First-principles data

1. sphalerite-structure ZnS:Mg (16.7 at.% of cations), relaxed lattice parameters and positions (zero stress), one Zn₄₀Mg₈S₄₈ SQS, no configurational averaging: r²SCAN+rVV10 mean Zn charge state from Bader partitioning, positive for electron loss 0.97 e, mean Mg charge state from Bader partitioning, positive for electron loss 1.67 e, mean S charge state from Bader partitioning, positive for electron loss -1.08 e
2. Zn-substituted m-phase Hf₀.₅Zr₀.₅O₂ (P21/c) with a Zn cation fraction of 3.12% and a compensating O-vacancy fraction of 1.56%, Zr₁₆Hf₁₅ZnO₆₃ SQS supercell, one configuration, matched to the polar phase's (111) plane at +2% biaxial strain, own lowest-energy orientation: r²SCAN+rVV10 mean Zn charge state from Bader partitioning, positive for electron loss 1.37 e, mean Hf charge state from Bader partitioning, positive for electron loss 2.72 e, mean Zr charge state from Bader partitioning, positive for electron loss 2.68 e, mean O charge state from Bader partitioning, positive for electron loss -1.35 e
3. B3-type ZnO with cation-site occupancies of 4.17% Na and 4.17% In, relaxed lattice parameters and positions (zero stress), one Zn₄₄Na₂In₂O₄₈ SQS, no configurational averaging: r²SCAN+rVV10 mean Zn charge state from Bader partitioning, positive for electron loss 1.28 e, mean In charge state from Bader partitioning, positive for electron loss 1.81 e, mean Na charge state from Bader partitioning, positive for electron loss 0.85 e, mean O charge state from Bader partitioning, positive for electron loss -1.28 e